Computed values

When AgFe8Ga7Te8O48 (space group P312) is calculated with HSE06, the atomic volume is 10.6 Å^3/atom.